Calculated properties

Q: What does DFT (LDA) give for the magnesium cadmium sulfide MgCd2S3 (P63mc) (-1% (10-10) biaxial strain)?
A: The hole mass (harmonic mean over directions) is 0.392 m_e, the energy relative to the unstrained cell is 1.410 meV/atom and the mean in-plane stress, positive in tension is -0.850 GPa.

Q: What does MACE-MPA-0 (machine-learned potential) give for perovskite magnesium metagermanate ([001] axis strained uniaxially by +3%)?
A: The energy relative to the unstrained cell is 7.300 meV/atom and the uniaxial stress, positive in tension is 8.035 GPa.

Q: What does rev-vdW-DF2 give for C1 Si1 Sn1 Ta1 (P3m1)?
A: The computed band gap is 0.00 eV.

Task: estimate the vdW-DF-cx result for Al1 B1 N2 (Amm2) (pressurized to 2 GPa).
Answer: volume 9.8 Å³/atom